Calculated properties

rev-vdW-DF2 predicts that adsorbed Ir(PF3) on the Si-terminated (011) facet of IrSi (axes chosen so that b < a < c) has a shortest bond from adsorbate Ir to surface Si of 2.28 Å, a shortest bond from adsorbate Ir to surface Ir of 2.65 Å, a Ir-P bond length within the adsorbate of 2.17 Å and a F-P bond length within the adsorbate of 1.58 Å.